Computed values

compound; symmetry; functional; cell volume per atom [A^3/atom]
Ag2CdSnTe4; I-42m, #121; DFT-HSE06; 34